Within r2SCAN meta-GGA, Ga3AlP3Sb (R3m) is found to have a formation energy of -0.4 eV/atom.
Re2MoS5Se (Cm) was studied in PET-OMAD-S+D3(BJ) (machine-learned potential), where its formation energy equals -0.7 eV/atom.
Within r2SCAN meta-GGA, Ga$_2$NaKSi$_2$ (P4mm, tetragonal) is found to have a formation energy of -0.1 eV/atom.
Within DFT (PBEsol), NaNS$_3$ (R$\bar{3}$c, rhombohedral) is found to have a formation energy of 0.0 eV/atom.
Within PET-OMat-S (machine-learned potential), Mo$_3$WZr$_2$N$_6$ (P312, trigonal) is found to have a formation energy of -0.7 eV/atom.
Within MACE-MPA-0 (machine-learned potential), beta-copper aluminum oxide is found to have a formation energy of -2.0 eV/atom.
Within r2SCAN+SOC, MgTi5 (P-6m2) is found to have a formation energy of 0.1 eV/atom.
Within HSE06 hybrid DFT, InZn$_6$Mg (P$\bar{6}$m2, hexagonal) is found to have a formation energy of 0.0 eV/atom.
Within HSE06 hybrid DFT, Ga$_2$Cr$_5$Ti (P$\bar{4}$m2, tetragonal) is found to have a formation energy of 0.6 eV/atom.
InYSe$_2$ (R$\bar{3}$m, rhombohedral) was studied in SevenNet-l3i5 (machine-learned potential), where its formation energy equals -1.3 eV/atom.
Within PET-OMat-S (machine-learned potential), Ga$_3$RuAl$_2$ (R$\bar{3}$m, rhombohedral) is found to have a formation energy of 0.0 eV/atom.
Within HSE06 hybrid DFT, PbGe$_5$Si$_2$ (P3m1, trigonal) (remark: doubtful: it includes the strain energy of another functional's geometry) is found to have a formation energy of 0.2 eV/atom.
In4AlAs5 (I-4m2) was studied in r2SCAN+D3(BJ)-ATM (remark: doubtful: it includes the strain energy of another functional's geometry), where its formation energy equals -0.4 eV/atom.
Sr2BN2Cl (R-3m) was studied in revTPSS, where its formation energy equals -1.5 eV/atom.
LaRuGeN (P4/nmm) was studied in HSE06 hybrid DFT, where its formation energy equals -0.9 eV/atom.
Within DFT-LDA, AuMoHf$_2$ (Fm$\bar{3}$m, cubic) is found to have a formation energy of -0.3 eV/atom.
SrIn5 (P6/mmm) was studied in PET-OMAD-S (machine-learned potential), where its formation energy equals -0.2 eV/atom.
Mo$_2$TaN$_3$ (R32, rhombohedral) was studied in DFT-LDA (remark: doubtful: it includes the strain energy of another functional's geometry), where its formation energy equals -1.0 eV/atom.
PtRh$_2$Cu (I$\bar{4}$m2, tetragonal) was studied in WC (remark: doubtful: it includes the strain energy of another functional's geometry), where its formation energy equals 0.0 eV/atom.
SnLaC (P4/nmm, tetragonal) was studied in MACE-MPA-0 (machine-learned potential), where its formation energy equals 0.3 eV/atom.
Within rVV10, LiSe$_5$S$_3$ (P1, triclinic) is found to have a formation energy of -0.1 eV/atom.
Within r2SCAN meta-GGA, Cu$_2$BaP$_2$ (I4/mmm, tetragonal) is found to have a formation energy of -0.6 eV/atom.
Within optB86b-vdW, Ga$_2$SbS$_4$ (I4/m, tetragonal) (remark: doubtful: it includes the strain energy of another functional's geometry) is found to have a formation energy of -0.5 eV/atom.
Sn$_2$Cl$_3$Br (Cmcm, orthorhombic) was studied in r2SCAN+rVV10, where its formation energy equals -1.0 eV/atom.
MgScYAl (F-43m) was studied in MS1, where its formation energy equals -0.3 eV/atom.
Within r2SCAN+SOC, RhCdAuZn3 (I4/mmm) is found to have a formation energy of -0.2 eV/atom.
Ga$_2$CoRh$_3$ (P2/m, monoclinic) was studied in r2SCAN meta-GGA, where its formation energy equals -0.5 eV/atom.
Within DFT (PBEsol), AlSc$_2$O (P6$_3$/mmc, hexagonal) is found to have a formation energy of -1.7 eV/atom.
LaSeF (lanthanum fluoride selenide) (R$\bar{3}$m, rhombohedral) was studied in PET-MAD-S 1.6 (machine-learned potential), where its formation energy equals -3.3 eV/atom.
Within SevenNet-0 (machine-learned potential), CuPtF6 (R-3) is found to have a formation energy of -1.4 eV/atom.
Sc3Ga2N5 (R-3m) was studied in r2SCAN meta-GGA, where its formation energy equals -1.4 eV/atom.
Within PET-OMat-S (machine-learned potential), AlScN$_2$ (Pmmn, orthorhombic) is found to have a formation energy of -1.5 eV/atom.